Calculations on the second transition state in the aqueous cleavage of the Si-O bond of Si(OSiH3)F2-OSiH3 (a cluster model of SiO2) by water (helped by NH4⁺) (3 further explicit waters, etchant at 1 mol/L, associative path; at this point: H transfer) with ωB97M-V/SMD//B3LYP-D4 yield a Si-O WBO (bond to leaving group) of 0.71, an intrinsic atomic orbital partial charge on the central silicon atom of 1.96 e and a q_IAO(leaving O) of -1.02 e.

With transition-state theory on optB88-vdW//r2SCAN+rVV10, we obtain for the reaction Hf(NEtMe)4 → Hf(NEtMe)3* + NEtMe* (Hf(NEtMe)4 = tetrakis(ethylmethylamido)hafnium) on clean Ru(0001) (1.01 nm² periodic slab, gas held at 10 Pa) (remark: r2SCAN+rVV10 missed its lab check on sticking probabilities; crowded by its periodic images; with estimated vibrations) a log10(k/s⁻¹) from the adsorbed state at 250 °C of 6.1.

Calculations on the gas-phase dissociative ionization e⁻ + Ta(OEt)4 → Ta(OEt)3⁺ + OEt + 2 e⁻ with r2SCAN-D4//ωB97X-D3(BJ) (remark: not checked against measurements; a structure keeps a stray imaginary mode) yield a thermochemical reaction threshold ΔE(0 K) of 9.22 eV.

With LAK ΔSCF on r2SCAN geometries, we obtain for an O atom (of a hydroxyl; neighbours Zn at 1.99 Å (which has 4 O), In at 2.28 Å (6 O), In at 2.38 Å (4 O); H at 0.975 Å; 0.97 Å from the defect) at interstitial H (charge -1; as a hydroxyl; nearest metals Zn at 2.4 Å, In at 2.6 Å, In at 2.8 Å, In at 2.9 Å and In at 3.1 Å) in a-InGaZnO (In:Ga:Zn = 5:1:6) (remark: a learned potential made the glass; metals trap two of the electrons, and in HSE06 such forms are almost never as stable as charge +1; includes a lasting rearrangement of the glass; without the cell's charged background, about 0.2 eV higher per unit of positive charge) an E_B(O 1s) − ⟨E_B(O 1s, defect-free film)⟩ of 1.65 eV.

With ωB97X-D3(BJ), we obtain for gaseous RhCl2(NH2)⁻ (doublet, anion of: amidodichlororhodium) a ZPVE of 0.748 eV, a lowest harmonic wavenumber ν̃_min of 108 cm^-1 and an ω_max (harmonic) of 3635 cm^-1.

With HSE, we obtain for CeMg2Si2-type BaPd2As2 (at the r2SCAN equilibrium geometry) a ballistic-limit conductance per cross-sectional area, current crossing the (001) plane of 0.267 ×10¹⁵ S/m², a ballistic-limit conductance per cross-sectional area, current crossing the (100) plane of 0.312 ×10¹⁵ S/m², a ballistic-limit conductance per cross-sectional area, current crossing the (110) plane of 0.387 ×10¹⁵ S/m², a ballistic-limit conductance per cross-sectional area, current crossing the (101) plane of 0.325 ×10¹⁵ S/m² and a ballistic-limit conductance per cross-sectional area, current crossing the (111) plane of 0.363 ×10¹⁵ S/m².

Calculations on one HCl molecule in organosilicate glass (SiCOH) with CH3/Si = 1/3 (Si30C10O55H30 model) (single-cell bottleneck, center-to-nearest-atom distance 1.02 Å in the pristine glass, closest approach 1.89 Å between H and O, evaluated at the transition state) with r2SCAN+rVV10 (remark: the glass is a bond-switching model) yield a QTAIM charge of the molecule of -0.01 e, a separation of the bonded atoms in the molecule of 1.297 Å, a maximum host-atom displacement of 2.75 Å and a host strain energy of 0.63 eV.

With transition-state theory on r2SCAN+rVV10, we obtain for the reaction O-H* + Hf(NEtMe)4 → O-Hf(NEtMe)3* + HNEtMe (Hf(NEtMe)4 = tetrakis(ethylmethylamido)hafnium) at a full inhibitor layer of (dimethylamino)trimethylsilane (bound by SiMe3(NMe2) + H* → SiC3H9* + C2H7N; 2.8 per nm²) on amorphous SiO2 surface bearing 4.1 OH groups per nm² (1.45 nm² periodic slab, gas held at 10 Pa) (remark: not checked against measurements; an unconfirmed saddle; one patch of a glass that a learned potential made; the separated products may be too high; the slab has a lower form; with estimated vibrations) a log₁₀ of the net reaction rate per surface site (s⁻¹) at 150 °C, side reactions ignored of -21.9, a log₁₀ of the net reaction rate per surface site (s⁻¹) at 250 °C, side reactions ignored of -19.3 and a log₁₀ of the net reaction rate per surface site (s⁻¹) at 350 °C, side reactions ignored of -17.4.

With transition-state theory on HSE06-D3(BJ)//r2SCAN+rVV10, we obtain for bis(ethylcyclopentadienyl)ruthenium adsorbed on a full inhibitor layer of (dimethylamino)trimethylsilane (bound by SiMe3(NMe2) + H* → SiC3H9* + C2H7N; 2.0 per nm²), less one molecule per cell, on OH/NH-covered β-Si3N4(0001), with 6.0 OH nm⁻² and 6.0 NH nm⁻² (1.50 nm² of surface per supercell) (remark: not checked against measurements; the slab has a lower form; with estimated vibrations) an Arrhenius activation energy E_a,des for desorption of the intact molecule, T = 250 °C of 1.06 eV, a log10[k_des,mol (s⁻¹)] at 150 °C of 5.6, a log10[k_des,mol (s⁻¹)] at 250 °C of 8.1 and a log10[k_des,mol (s⁻¹)] at 350 °C of 9.7.

Calculations on Co on Cd's site in wurtzite CdS [P63mc] (in the growth that favours it most, with chemical potentials relative to the elements of 0 eV for Co and -0.55 eV for Cd) with r2SCAN+rVV10 with HSE06 band edges (remark: not checked against measurements) yield a formation energy at the VBM for charge state +1 of 0.04 eV, a formation energy at the VBM for charge state 0 of 0.26 eV, a formation energy at the VBM for charge state -1 of 2.84 eV and a midgap formation energy of 0.26 eV.

With r2SCAN+rVV10, we obtain for the reaction C6H6N* + H2O → aniline + OH* at a full inhibitor layer of aniline (bound by aniline + OH* → C6H6N* + H2O; 4.5 per nm²) on amorphous Al2O3 surface bearing 7.2 OH groups per nm² (1.11 nm² of surface per supercell) (remark: one patch of a glass that a learned potential made; the slab has a lower form) an O-Al distance of the bond formed in the reaction, in the product geometry of 1.72 Å.

Calculations on a free-standing β-Ga2O3 (-201) slab (C2/m phase) with 6 cation layers (Miller indices referred to a 12.2 × 3.0 × 5.8 Å cell, 2×1 surface cell, 2 HCl adsorbed per 45 Å² cell on each surface) with r2SCAN+rVV10 (remark: not checked against measurements) yield a mean d(cation–Cl) for 1-coordinate Cl at the surface of 2.14 Å, a mean net atomic charge from Bader analysis for surface chlorine bound to 1 cation of -0.58 e, an average surface M–O_3c bond length of 1.89 Å, a mean net Bader charge of surface O coordinated to 3 metal atoms of -1.30 e, a mean bond distance from surface OH to its 3 neighbouring cations of 2.07 Å and a Bader group charge averaged over surface OH species with 3-fold cation coordination of -0.65 e.

Calculations on a (101) superlattice of rutile TiO2 and ZrO2 (1 and 1 cation planes in turn, stress-free, space group Pc, the ideal rutile cell's axes) with GGA-PBEsol (remark: not checked against measurements; undoped rutile TiO2 comes out much too soft) yield an average polar displacement of Ti along a of 0.141 Å, a mean polar displacement Δ_Ti along b of 0.000 Å and a mean polar displacement Δ_Ti along c of 0.077 Å.

Calculations on PH3 on clean amorphous InGaZnO4 (molecularly adsorbed at 0.86 per nm²) with HSE06-D3//r2SCAN+rVV10 (remark: not checked against measurements; one small patch, and a learned potential made the glass) yield an adsorption energy E_ads (negative = exothermic) of -1.18 eV.

With GGA-PBEsol, we obtain for the band of the symmetric C-H stretch of CH3 bonded to Si (one mode per cell) at the reacting site after the step SiH3CH3(g) → SiH2CH3* + H* (at the two atoms of one dimer (bare Ge and bare Ge)) on otherwise H-terminated Si(001)-2×1 (computational cell 2.4 nm² in area) (remark: not checked against measurements; the product may have lower forms) an I_IR per cell (E ⊥ surface) of 0.4 km/mol.

Calculations on host-network oxygen near the interface of a-InGa3Zn2O8 covered by a-HfO2 (0.2 Å into the amorphous HfO2 from interface 1, total charge +1, reaction: O-H → H on another O, sought towards the channel's middle) with HSE (remark: one path at one site in one model; not checked against measurements) yield a forward activation energy of 0.25 eV, a reverse reaction barrier of 0.16 eV and a ΔE = E_final − E_initial of 0.09 eV.

Calculations on the aqueous reaction SiF3-NHSi(OH)3 + OH⁻ (Si–N scission, SiN_x cluster model) (3 additional explicit water molecules, 1 M etchant, associative pathway, not the lowest path found) with LC-ωPBE-D3(BJ)/SMD//B3LYP-D4 (remark: this method missed its lab check; ωB97M-V's Si-N barriers are far below those from measured etch rates) yield a ΔG‡ at 25 °C (maximum rise in G from the reactants or any prior minimum) of 64.4 kJ mol⁻¹.

With rev-vdW-DF2//r2SCAN+rVV10, we obtain for the reaction Zn* + F* + Al(CH3)3(g) → Zn(CH3)* + AlF(CH3)2(g) at a top Zn atom (originally bonded to 4 F and 1 O) on fluorinated wurtzite ZnO(10-10), with 11.9 F per nm² (1.34 nm² cell) (remark: not checked against measurements; the surface is metastable, as it has a lower form) a ΔE_rxn for the ligand-uptake step of -0.83 eV.

Calculations on the first transition state in the aqueous cleavage of the Si-O bond of SiF3-OSO2OH (a cluster model of SiO2 in sulfuric acid) by F⁻ (3 further explicit waters, etchant at 1 mol/L, associative path; at this point: Si-F forms and H transfer) with B3LYP-D4/C-PCM yield a distance between the central Si and the leaving O of 1.620 Å, an imaginary frequency magnitude of 86 cm^-1, a r(Si–F, forming) of 2.510 Å and an angle between the forming bond and the leaving-group bond of 78 deg.

Calculations on a surface Mo atom (bonded to O and 9 Mo, and to N of the adsorbate; 1.1 Å below the adsorbate-free surface's top heavy atom) beside adsorbed atomic N on Mo(110), with half a layer of O in threefold hollows (2×1) (coverage 0.89 per nm²) with PBEsol ΔSCF on r2SCAN+rVV10 geometries yield a binding energy of the Mo 3d5/2 photoemission line (zero at the Fermi level, calibrated using one measured line) of 227.97 eV and a molybdenum 3d5/2 core-electron binding energy shift (ΔCEBE) from the same level in the substrate of 0.07 eV.

Calculations on a Zn atom (bonded to 4 O; 3.26 Å from the defect) at an O vacancy holding two H (charge 0; as two H on metals; the missing O was bonded to 2 In and 1 Ga; nearest metals In at 1.8 Å, Ga at 1.8 Å, In at 2.3 Å, Ga at 3.1 Å and Ga at 3.2 Å) in a-InGaZnO (In:Ga:Zn = 1:3:2) with HSE06 on r2SCAN geometries (remark: such values missed their lab check; a learned potential made the glass) yield a zinc-67 quadrupolar coupling C_Q of 24.1 MHz.

Calculations on the gas-phase reaction HfCl3(NHEt) → HfCl3 + NHEt with a collision-limit estimate on CCSD(T)//PBE0-D3(BJ) (remark: not checked against measurements) yield a log10 of an upper bound on the high-pressure rate constant in s⁻¹ at 200 °C of -28.7, a log10 of an upper bound on the high-pressure rate constant in s⁻¹ at 300 °C of -20.4 and a log10 of an upper bound on the high-pressure rate constant in s⁻¹ at 400 °C of -14.6.

Calculations on the reaction SiH2Cl2(g) → SiH2Cl* + Cl* (dissociative adsorption) at neighbouring atoms of two dimers in one row (bare Ge and bare Ge) on otherwise H-terminated Si(001)-(2×1) (slab model with a 2.36 nm² lateral cell) with rev-vdW-DF2//r2SCAN+rVV10 (remark: r2SCAN+rVV10 missed its lab check on barriers; a barrierless path may exist) yield a forward reaction barrier from the adsorbed state of 0.28 eV, a relative energy of the transition state (zero = separated reactants) of -0.31 eV, an activation energy of the reverse reaction of 1.40 eV and an overall reaction barrier, maximum energy rise from any state to a subsequent state of 0.28 eV.

Calculations on a free pair of neutral sodium and bismuth atoms (energetically lowest electronic state obtained) with scalar-relativistic r2SCAN yield an ε_HOMO(R = 0.6 Å) of -4.93 eV, an ε_HOMO(R = 0.7 Å) of -5.00 eV, an ε_HOMO(R = 0.8 Å) of -5.22 eV, an ε_HOMO(R = 0.9 Å) of -6.01 eV, an ε_HOMO(R = 1 Å) of -5.42 eV and an ε_HOMO(R = 1.1 Å) of -5.00 eV.